Calculated properties

At the r2SCAN level, an ordered alloy with Ge on 1 of 16 Si sites in elemental silicon [Fd3̄m] (electrically neutral F4̄3m cell of Si₁₅Ge, shear loading along [112̄] on (111), fully relaxed apart from the imposed shear) shows a distance between the Si-Ge neighbours that the load stretches most (at 34.1% shear strain) of 2.464 Å, a distance between the Si-Ge neighbours that the load stretches most (at 35% shear strain) of 2.466 Å, a distance between the Si-Ge neighbours that the load stretches most (at 38.5% shear strain) of 2.476 Å, a distance between the Si-Ge neighbours that the load stretches most (at 42% shear strain) of 2.493 Å and a distance between the Si-Ge neighbours that the load stretches most (at 45.5% shear strain) of 2.508 Å.